a-Si:H with 10 at.% H (H$_{12}$Si$_{108}$ model), one Xe atom, at one cell's bottleneck, in a ring of 15 Si atoms, centred 1.26 Å from the nearest atom of the undisturbed glass, closest contact Xe to H 2.64 Å by PBE0-D3(BJ) on r2SCAN+rVV10 geometries (remark: not checked against measurements; a learned potential made the glass) → activation energy for permeation, from the gas phase to the top of the easiest path through the glass 4.20 eV, diffusion barrier (highest point on the lowest-barrier path through the glass, relative to the lowest-energy site) 3.19 eV
orthorhombic Hf$_{0.5}$Zr$_{0.5}$O$_{2}$(100) film on an amorphous SiO$_{2}$ substrate, O vacancy with added Cl (charge +1; 0.1 Å into the amorphous SiO2 from the interface; nearest its centre are Cl at 0.0 Å, Hf at 2.5 Å and Zr at 2.5 Å) in a stack by PBEsol on HSE06 geometries (remark: atoms' shifts narrowly missed their lab check; one small model of the interface; the alloy is an ordered stand-in) → O 1s ΔBE due to the defect (initial state, single atom, r = 3.6 Å from the defect centre) 0.47 eV, defect-induced initial-state O 1s binding-energy shift for one atom 3.7 Å from the defect center (lower-valued of 2 site types at that distance) 0.15 eV, initial-state contribution to the defect-induced O 1s binding-energy shift ΔE$_{B}$ of an individual atom 3.7 Å from the defect center (algebraically higher of 2 distinct shifts at that distance) 0.22 eV